DFT results

When a Ga atom (bonded to 5 O and 1 H; to 5 O without the defect; 1.84 Å from the defect) at an O vacancy holding two H (charge 0; as two H on metals; the missing O was bonded to 1 In, 1 Ga and 1 Zn; nearest metals Ga at 1.8 Å, Zn at 2.2 Å, In at 2.3 Å, Zn at 2.8 Å and Ga at 3.6 Å) in amorphous InGaZnO4 is calculated with LAK on r²SCAN geometries (remark: such values missed their lab check; a learned potential made the glass; includes a lasting rearrangement of the glass), the ⁷¹Ga quadrupolar coupling constant C_Q is -11.1 MHz.

We ran a collision-limit estimate on r²SCAN-D4//PBE0-D3(BJ) on the gas-phase reaction Sn(MeCp)2 → Sn(MeCp) + MeCp (remark: not checked against measurements) and found that its log10 of an upper bound on the high-pressure rate constant in s⁻¹ at 200 °C is -6.1, its log10 of an upper bound on the high-pressure rate constant in s⁻¹ at 300 °C is -1.4 and its log10 of an upper bound on the high-pressure rate constant in s⁻¹ at 400 °C is 1.8.

We ran HSE06 on V_O–H complex near the a-SiO2/a-InGaZnO4 interface (2.2 angstroms inside the InGaZnO4 (amorphous) from interface 2) (remark: one site in one model; the defect moves or rebonds away from this site; an unsure charge correction; a lower structure may be missing; the passivant doesn't stay bonded at the defect; includes a wider rearrangement of the stack; not checked against measurements) and found that its binding energy E_b referenced to an isolated H atom, positive for a bound state, for the Fermi level at the valence band maximum of amorphous InGaZnO4 is 5.88 eV, its E_bind of H (isolated-atom reference, positive = stable against loss of the atom), E_F at mid-gap of amorphous InGaZnO4 is 4.57 eV and its detachment energy of hydrogen as a free atom when the Fermi level lies at the conduction band edge of amorphous InGaZnO4 is 3.26 eV.

When an isolated pair of neutral As and Rb atoms (lowest electronic state found, relative to the separate atoms) is calculated with scalar-relativistic r²SCAN (remark: not checked against measurements), the E_int at R = 0.3 Å is 7878.6 eV, the E_int at R = 0.35 Å is 5305.2 eV, the E_int at R = 0.4 Å is 3702.2 eV, the E_int at R = 0.45 Å is 2638.6 eV, the E_int at R = 0.5 Å is 1943.0 eV and the E_int at R = 0.6 Å is 1093.1 eV.